diffusion of the substitutional Si–V_Al complex along the [1-10]-axis Σ3 (112) symmetric tilt grain boundary of RhAl (CsCl type); DFT (PBEsol) (remark: not checked against measurements); ΔE_seg (reference: same defect in bulk RhAl, negative = segregation favored): -0.01 eV